First-principles data

Ru(0001) with one hcp-bound O atom per four top-layer Ru atoms (2×2 periodicity), adsorbed product of the step H2O → OH* + H* (H2O dissociates at a bond to H), surface concentration Γ = 0.99 nm⁻²; r2SCAN on r2SCAN+rVV10 geometries (remark: the product may have lower forms); Φ (with adsorbate) 5.06 eV
non-crystalline Al2O3 carrying 7.2 fluorine atoms per nm² of surface, surface Al atom (bonded to F and 4 O, and to F of the adsorbate; 3.4 Å below the adsorbate-free surface's top heavy atom) beside reacted SiF4 (split into F3Si (on Al, F and O) and F (on Al)), surface concentration Γ = 0.90 nm⁻²; r2SCAN ΔSCF on r2SCAN+rVV10 geometries (remark: its lab check passed, but had no case like this; one small patch, and a learned potential made the glass; the surface is metastable, as it has a lower form; other products may be lower); aluminum 2p3/2 core-electron binding energy shift (ΔCEBE) from the same level in the substrate 0.47 eV; Al 2p3/2 CLS in the initial-state approximation, relative to the substrate peak 0.30 eV; final-state contribution to the Al 2p3/2 core-level shift relative to the substrate peak 0.17 eV
RuCl2(a) → RuCl(a) + Cl(a) on the Al-terminated (100) face of RuAl; harmonic transition-state theory on rev-vdW-DF2 (remark: this method missed its lab check on barriers); lg(k_fwd/s⁻¹) at 200 °C 9.3; lg(k_fwd/s⁻¹) at 300 °C 9.9; lg(k_fwd/s⁻¹) at 400 °C 10.3; log10 of the reverse rate constant in s⁻¹ at 300 °C, per site at unit coverages 4.7
bond-breaking step that turns adsorbed SiCl2I into adsorbed SiClI plus chlorine adatom on Ni/Si-terminated NiSi(111); harmonic transition-state theory on RPBE//rev-vdW-DF2; lg(k_fwd/s⁻¹) at 200 °C 9.9; lg(k_fwd/s⁻¹) at 300 °C 10.3; lg(k_fwd/s⁻¹) at 400 °C 10.7
gaseous Ru(acac)(CO), name: (acetylacetonato)(carbonyl)ruthenium; ωB97M-V//ωB97X-D3(BJ) (remark: not checked against measurements; spin-contaminated); EA (vertical) 0.86 eV
Ga1 In1 O4 Zn1 (space group P2/m), point defect N_O, cation-ordered structure, O site coordinated by 3 In + 1 Zn, average distance 2.12 Å, total magnetic moment 1 μB for q = +4 and 2 μB for q = +3, metastable configuration for q = +3; HSE06 (remark: it has rearranged away from the named sites; one charge is never the lowest (negative U); an unsure charge correction; from an extrapolated curve; such barriers missed their lab check, and real ones can be far lower); classical barrier to electron trapping by the defect in charge state +4, from configuration-coordinate curves 0.02 eV; Marcus electron-capture barrier, q = +4 0.03 eV; non-radiative hole-capture barrier by Marcus theory, starting from charge state +3 0.63 eV
freestanding (100)-oriented tetragonal ZrO2 (P42/nmc) thin film with a thickness of 8 cation layers, indexing cell 3.6 × 3.6 × 5.2 Å, biaxial strain: +1.5%, adsorbates: none; r2SCAN+rVV10 (remark: not checked against measurements; it may have no barrier to the lower form; only metastable); ⟨d_M–O⟩ for surface μ_2-O 2.06 angstrom; mean Bader charge q_B of μ_2-O at the surface -1.27 e; ⟨d_M–O⟩ for surface μ_3-O 2.16 angstrom; mean Bader charge q_B of μ_3-O at the surface -1.31 e
antipolar orthorhombic (Pbca) Hf0.5Zr0.5O2 with Co on 3.12% of the cation sites and compensating vacancies on 1.56% of the O sites, stress-free, one quasi-random Zr16Hf15CoO63 cell; PBEsol (remark: not checked against measurements); calculated band gap (counting any defect levels) 0.87 eV
gaseous CoCp(CNMe), name: (cyclopentadienyl)(methyl isocyanide)cobalt; ωB97M-V//ωB97X-D3(BJ); Co(3d) character of the hole left by vertical ionisation 94 %; C(2p) character of the hole left by vertical ionisation 5 %; r.m.s. radius of the orbital that loses an electron on vertical ionisation 0.9 angstrom
an isolated pair of neutral Te and Hg atoms, lowest electronic state found, relative to the separate atoms; scalar-relativistic Hartree-Fock (remark: not checked against measurements); interaction energy at a separation of 2.6 Å 0.383 eV
the aqueous cleavage of the Si-N bond of Si(NH2)2F-N(SiH3)2 (a cluster model of silicon nitride) by water (helped by H3PO4), 3 further explicit waters, etchant at 1 mol/L, associative path; ωB97M-V/C-PCM//B3LYP-D4 (remark: this method missed its lab check); complexation free energy at 25 °C (reactant complex minus separated reactants) 35.7 kJ/mol; activation free energy from the separated reactants to the first transition state (Si–O bond formation) at 25 °C 33.3 kJ/mol; relative Gibbs energy of intermediate 1 (adduct, 25 °C, separated reactants = 0) 14.9 kJ/mol; Gibbs free energy change from the separated reactants to the second intermediate, an adduct, at 25 °C -8.5 kJ/mol; Gibbs free energy of TS3 (H transfer) relative to the separated reactants at 25 °C -1.7 kJ/mol; Int3 adduct free energy vs. free reactants (25 °C) -34.3 kJ/mol
[Cu(C4H5NO4)(H2O)]- (solvent: water), distorted T-shaped, singlet, ligand bound by 1 amine N and 1 carboxyl O; ligand, in any protonation state: iminodiacetate; ωB97M-V/SMD//B3LYP-D4 with no outer waters; highest occupied MO energy -7.960 eV; ε_LUMO (orbital may be diffuse) 0.751 eV; continuum solvation free energy ΔG_solv -286.1 kJ/mol; dipole moment in the center-of-mass frame 9.33 D
amorphous SiO2 with 4.1×10¹⁴ OH/cm², bis(ethylcyclopentadienyl)ruthenium adsorbed on a full inhibitor layer of 2,2,6,6-tetramethyl-3,5-heptanedione (enol) (bound by Hthd + OH* → C11H19O2* + H2O; 1.4 per nm²), less one molecule per cell,, 1.45 nm² supercell; transition-state theory on rev-vdW-DF2//r2SCAN+rVV10 (remark: not checked against measurements; one patch of a glass that a learned potential made; the slab has a lower form; with estimated vibrations); Arrhenius activation energy of molecular desorption at 250 °C 0.82 eV; log10 of the molecular desorption rate constant in s⁻¹ at 150 °C 8.5; log10 of the molecular desorption rate constant in s⁻¹ at 250 °C 10.4; log10 of the molecular desorption rate constant in s⁻¹ at 350 °C 11.6
pseudomorphically strained Au thin film on an adsorbate-free W-terminated WC(0001) substrate; RPBE (remark: the same calculation in r2SCAN+rVV10 missed its lab check on wetting); differential formation energy per atom of monolayer 1, unstrained bulk metal reference (wetting if negative) -0.67 eV; formation energy per atom of monolayer 2 relative to the unstrained bulk metal -0.12 eV; formation energy per atom of monolayer 3 relative to the unstrained bulk metal -0.07 eV; change in surface energy on adding the first monolayer, relative to the bulk metal -1.48 J/m^2; monolayer binding energy per adatom, relative to atoms in vacuum, for the first ML (> 0 if bound) 3.13 eV
Pt2 Si1 (space group I4/mmm), hop of a host Pt atom into an adjacent Pt vacancy, 2.79 Å hop along (-0.5, 0.5, 0) in fractional coordinates; LAK + a wind-force scattering model (remark: the same calculation in r2SCAN missed its lab check; the scattering model may not suit this case; its sign is often wrong in transition metals; the jump passes through an intermediate minimum); electromigration wind-force coefficient K, Z*_wind × ρ, with j parallel to the jump vector (negative = force in the direction of electron flow) -115 uOhm cm
dissociative attachment process e + C2F3Cl → F + CFClCF⁻ in the gas phase, parent molecule: chlorotrifluoroethylene; PBE0-D3(BJ)//ωB97X-D3(BJ) (remark: not checked against measurements); thermochemical reaction threshold ΔE(0 K) 3.03 eV